Calculated properties

When monoclinic Sr₂Ti₆O₁₃ [C2/m, #12] is calculated with r2SCAN meta-GGA, the net magnetic moment μ is 0.0 μB per atom.